We ran MACE-MPA-0 (machine-learned potential) on Sn₃Si₅ (space group R3m) and found that its bulk modulus is 73 GPa.